DFT results

[PBEsol] α-cristobalite SiO2(101) with 4.9 single silanols per nm², band of the O-H stretch of hydrogen-bonded OH bonded to Si (one mode per cell) at the reacting site before the step O-MoOCl3* + H → O-MoOCl2* + HCl (earlier: MoOCl4 binds at O-H and loses Cl as HCl), 1.6 nm² cell (remark: not checked against measurements; rough, from few k-points): integrated IR absorption intensity per cell, summed over both in-plane polarisations = 1000 km/mol
[r²SCAN+rVV10] β-Si3N4(0001) surface terminated with 6.0 NH2 and 6.0 NH per nm², band of the bend of NH bonded to Ru and Si (the lower in wavenumber of 2 such; one mode per cell) at the reacting site after the step N-H* + RuCp2 → N-Ru(C5H5)* + CpH, 1.5 nm² cell (remark: not checked against measurements; the product may have lower forms; less sure, as it couples to atoms that were held): infrared band strength per cell for out-of-plane polarisation = 1.6 km/mol
[PBEsol] Si(001)-2×1 with all other surface sites capped by H, band of the umbrella of CH3 bonded to Si (one mode per cell) at the reacting site after the step SiH3CH3(g) → SiH3* + CH3* (at the two atoms of one dimer (bare Si and bare Si)), 2.4 nm² cell (remark: not checked against measurements; the product may have lower forms; rough, from few k-points): integrated IR absorption intensity per cell, summed over both in-plane polarisations = 0.3 km/mol
[r²SCAN+rVV10] bare Cu2O(111) surface, band of the Cu-O stretch of O bonded to three Cu and Hf (mixed with the symmetric Hf-O stretch of O bonded to three Cu and Hf; the higher in wavenumber of 2 such; one mode per cell) at the reacting site after the step HfCl4 → HfCl3* + Cl*, 1.2 nm² cell (remark: not checked against measurements; another termination may be more stable; the product may have lower forms): infrared band strength per cell for out-of-plane polarisation = 71 km/mol
[r²SCAN+rVV10] adsorbate-free Ir(111), band of the Ta-Cl stretch of Cl bonded to Ta (one mode per cell) at the reacting site after the step TaCl5 → TaCl4* + Cl*, 1.0 nm² cell (remark: not checked against measurements; the product may have lower forms): infrared band strength per cell for out-of-plane polarisation = 22 km/mol
[PBEsol] hydroxylated α-Al2O3(0001) (15.3 bridging OH/nm²), band of the O-H stretch of OH bonded to two Al (the higher in wavenumber of 2 such; 2 modes per cell) at the reacting site before the step O-H* + Ru(EtCp)2 → O-Ru(EtCp)* + EtCpH, 1.4 nm² cell (remark: not checked against measurements; rough, from few k-points): integrated IR absorption intensity per cell, summed over both in-plane polarisations = 9.3 km/mol
[r²SCAN+rVV10] adsorbate-free Ru(0001), band of the Ru-F stretch of F bonded to Ru and W (mixed with the Ru-W stretch of W bonded to four F and three Ru; one mode per cell) at the reacting site before the step WF4* → WF3* + F* (earlier: WF6 dissociates at its bond to F, then the fragment gives F to the face), 1.0 nm² cell (remark: not checked against measurements): infrared band strength per cell for out-of-plane polarisation = 6.6 km/mol
[r²SCAN+rVV10] hydroxylated monoclinic HfO2(001) (bridging OH density 7.6 nm⁻²), band of the Hf-O stretch of OH bonded to three Hf (one mode per cell) at the reacting site after the step O-H* + HfCl4 → O-HfCl3* + HCl, 1.1 nm² cell (remark: not checked against measurements; the product may have lower forms; less sure, as it couples to atoms that were held): infrared band strength per cell for out-of-plane polarisation = 5.9 km/mol
[r²SCAN+rVV10] H-passivated Ge(100)-2×1 surface made up of H–Ge–Ge–H dimers, band of the bend of GeH bonded to three Ge (8 modes per cell) at the reacting site before the step Ge-H* + Hf(NMe2)4 → Ge-Hf(NMe2)3* + HNMe2, 1.3 nm² cell (remark: not checked against measurements): infrared band strength per cell for out-of-plane polarisation = 1.2 km/mol
[PBEsol] fluorinated monoclinic ZrO2(-111), with 18.0 F per nm², band of the antisymmetric Zr-F stretch of F bonded to three Zr (mixed with the Zr-F stretch of F bonded to two Zr; one mode per cell), 1.3 nm² cell (remark: not checked against measurements): infrared band strength per cell for out-of-plane polarisation = 4.7 km/mol
[PBEsol] bare InP(110) surface, band of the In-N stretch of N bonded to two C and In (mixed with the skeletal bend at N bonded to two C and In; one mode per cell) at the reacting site after the step SiMe3(NMe2) → SiMe3* + NMe2*, 1.5 nm² cell (remark: not checked against measurements; the product may have lower forms): infrared band strength per cell for out-of-plane polarisation = 1.7 km/mol
[PBEsol] zincblende ZnS(110) surface with one H2S adsorbed per surface Zn atom and 1/3 of the molecules dissociated to SH + H, band of the wag of SH2 bonded to Zn (the lower in wavenumber of 2 such; 2 modes per cell) at the reacting site before the step S-H* + SiMe3(NMe2) → S-SiMe3* + HNMe2, 1.2 nm² cell (remark: not checked against measurements; rough, from few k-points): integrated IR absorption intensity per cell, summed over both in-plane polarisations = 21 km/mol
[r²SCAN+rVV10] InGaZnO4 (amorphous, surface OH: 6.9 nm⁻²), band of the O-H stretch of hydrogen-bonded OH bonded to Ga and In (the lower in wavenumber of 2 such; one mode per cell) at the reacting site after the step O-H* + O-WF5* → (O)2WF4* + HF (earlier: WF6 binds at O-H and loses F as HF), 1.2 nm² cell (remark: not checked against measurements; one small patch, and a learned potential made the glass; the product may have lower forms): infrared band strength per cell for out-of-plane polarisation = 18 km/mol
[PBEsol] adsorbate-free Rh(111), band of the C-H stretch of CH3 bonded to two Rh (the lower in wavenumber of 2 such; one mode per cell) at the reacting site after the step OMe* → O* + CH3* (earlier: OMe is adsorbed alone), 1.0 nm² cell (remark: not checked against measurements; the product may have lower forms): infrared band strength per cell for out-of-plane polarisation = 0.9 km/mol
[r²SCAN+rVV10] adsorbate-free Mo(110), band of the rock of CH3 bonded to N (mixed with the antisymmetric N-C stretch of CH3 bonded to N; the 4th highest in wavenumber of 4 such; one mode per cell) at the reacting site after the step SiMe3(NMe2) → SiMe3* + NMe2*, 1.1 nm² cell (remark: not checked against measurements; the product may have lower forms): infrared band strength per cell for out-of-plane polarisation = 0.0 km/mol